Calculated properties

[r²SCAN] YZrZn3 (#63): Bader partial charge averaged over Y sites = 1.62 e, Bader partial charge averaged over Zr sites = 1.15 e, Bader partial charge averaged over Zn sites = -0.92 e
[r²SCAN] Sr3PdIn3Ge2 (#189): In–Ge nearest-neighbor distance = 2.94 Å, Pd–In nearest-neighbor distance = 2.94 Å, Sr–Pd nearest-neighbor distance = 3.15 Å
[r²SCAN] ScMgAuSn (Pmmm): ε′(633 nm) = 0.69, imaginary permittivity ε″ at 633 nm = 21
[r²SCAN] Zr4PtC2 (#63): Zr–C nearest-neighbor distance = 2.29 Å, Zr–Pt nearest-neighbor distance = 2.65 Å
[r2SCAN+rVV10] NaCaPuBr6 (P-31c): abs(m_spin) on Pu (SOC) = 4.64 μ_B, total spin moment (SOC included) = 4.86 μB per formula unit
[r²SCAN] CaHfTeO6 (#163): Bader partial charge averaged over Ca sites = 1.68 e, Bader partial charge averaged over Hf sites = 2.72 e, Bader partial charge averaged over Te sites = 3.44 e, Bader partial charge averaged over O sites = -1.31 e
[r²SCAN] YRhSi (P21/c): Y 4d PDOS at EF (states/eV/Y atom) = 0.46, Rh 4d PDOS at EF (states/eV/Rh atom) = 0.29, Si 3p PDOS at EF (states/eV/Si atom) = 0.24
[HSE06] C2H6O2N4 (#14): calculated band gap = 4.19 eV
[r²SCAN] Li6MgBr2Cl6 (#225): conduction-band density-of-states effective mass = 0.42 m0, conduction band effective density of states Nc at 300 K = 6.9e+18 cm⁻³, energy separation to the next conduction band = 0.68 eV, valence-band hole effective mass = 2.5 m0, density-of-states mass md* for holes = 14 m0, effective valence band density of states (300 K) = 1.3e+21 cm⁻³
[r²SCAN] Ca2ScZrO6 (P21/c): magnitude of the Sc quadrupole coupling constant = 5.45 MHz, highest NQR transition frequency for Sc = 1.06 MHz, Vzz(Zr) = 2.84 ×10²¹ V/m², (Vxx − Vyy)/Vzz at the Zr site = 0.48, magnitude of the Zr quadrupole coupling constant = 12.1 MHz, highest NQR transition frequency for Zr = 3.48 MHz
[r²SCAN] Ti2Pt9Au (#123): bulk modulus = 245 GPa
[r²SCAN] ZrTi2In (#123): V/N = 19.8 Å³/atom
[r²SCAN] Na6PbO5 (I4mm): effective mass of electrons = 0.39 m0
[r²SCAN] AgZn2 (#8): formation enthalpy = -0.03 eV per atom
[r²SCAN] YMgGe (#139): formation enthalpy = -0.75 eV per atom
[r²SCAN] TiAl (#62): mean ε2 over 800–2500 nm (interband only, no Drude term) = 34